Computed values

Q: What does HSE06 give for the (120) surface of Zn2InPN4 (Pmn21) (ending in Zn over N, In (out of InN), N (out of InN) and ZnPN2, from the bulk band edges)?
A: The ionization potential is 5.6 eV.

Q: What does HSE06 give for V on Te's site in Ba2SrTeO6 (R-3) (remark: further charges may be stable)?
A: The (-/+) level relative to the valence band maximum is 1.85 eV, the (-/+) level's depth below the conduction band minimum is 3.43 eV, the (2-/-) level relative to the valence band maximum is 3.45 eV and the (2-/-) level's depth below the conduction band minimum is 1.83 eV.

Q: What does HSE06 give for a Pb interstitial in Pb6B10O21 (P-1, no. 2)?
A: The (+/2+) level relative to the valence band maximum is 2.47 eV, the (+/2+) level's depth below the conduction band minimum is 1.89 eV, the (0/+) level relative to the valence band maximum is 2.47 eV, the (0/+) level's depth below the conduction band minimum is 1.89 eV, the (-/0) level relative to the valence band maximum is 3.17 eV and the (-/0) level's depth below the conduction band minimum is 1.19 eV.

Q: What does r²SCAN give for ZnSe2O5(010) surface (Pbcn, no. 60) (terminated by ZnO3 over 2 Se)?
A: The position of filled surface states above the valence band edge is 0.18 eV and the isotropic part of the surface stress tensor (positive for tension) is 0.8 N/m.

Task: estimate the HSE06 result for AgC2N3(001) surface (Pnma, no. 62) (terminated by N over CN and AgC, from the bulk band edges).
Answer: conduction band minimum below the vacuum level 2.4 eV

Q: What does r²SCAN with HSE06 band edges give for Sn vacancy in stannite Cu2CdSnSe4 (I-42m)?
A: The (+/2+) level relative to the valence band maximum is 0.33 eV and the (+/2+) level's depth below the conduction band minimum is 0.28 eV.

Q: What does r²SCAN+rVV10 give for InSnSe (P-3m1)?
A: The E_exf is 16.4 meV/Å^2, the layer exfoliation energy (ΔE_exf) is 43 meV per atom, the E_exf (lower-energy stacking) is 16.8 meV/Å^2, the single-layer electronic density of states at the Fermi energy is 0.09 per eV per atom and the monolayer band overlap is 0.17 eV.

Q: What does HSE06 give for interstitial H in chalcopyrite MgSiP2 (I-42d)?
A: The (-/+) level relative to the valence band maximum is 1.59 eV and the (-/+) level's depth below the conduction band minimum is 0.41 eV.

Q: What does HSE06 give for LiBa2GaS4(10-1) surface (P2_1/m, no. 11) (terminated by Li over Ba, from the bulk band edges)?
A: The conduction band minimum below the vacuum level is 1.6 eV.

Q: What does r²SCAN give for C11b MoSi2(001) surface (terminated by Si over Mo)?
A: The vertical relaxation of surface silicon (negative towards the centre of the slab) is -0.10 Å.

Q: What does r²SCAN give for a neutral Ru vacancy in MoRu7 (P-6m2) (site 3j at 0.5 0.5 0, Ru-rich)?
A: The formation energy E_f is 2.8 eV.

Task: estimate the r²SCAN result for a random alloy of Ru0.5Ni0.5Si (P213) (remark: Its Ni was calculated without spin, though such an ion may have a moment. In our three tests the state with spin was the lower, so these values may be a wrong state's).
Answer: E_form -0.6 eV atom⁻¹